[MACE-MPA-0 (machine-learned potential)] In₃Ga₃P₄As₂ (Pmm2), Va_As⁰ center (next to 2 Ga and 2 In), 24-atom cell, chemical potentials of the pure elements: formation energy E_f = 2.0 eV